## clean Rh(111) surface, surface Rh atom (bonded to 9 Rh, and to Cl of the adsorbate; 0.1 Å above the adsorbate-free surface's top heavy atom; one of 2 alike) beside intact adsorbed SiMeCl3, adsorption density 1.01 nm⁻²
r²SCAN on r²SCAN+rVV10 geometries results
remark: at best metastable, as a reacted form is lower
Bader charge of Rh (ground state): 0.01 e
Bader charge of Rh (with the core hole, counting its charge): -0.10 e